At the r2SCAN+rVV10 level, a neutral N atom on Si's site in H-covered Si(001)-2×1, strained by −3.0% in its plane (2.22 nm² cell) shows a Hirshfeld charge of the N atom (in the ninth atomic layer) of -0.31 e and a Hirshfeld charge of the N atom (in the top atomic layer, without that site's H) of -0.33 e.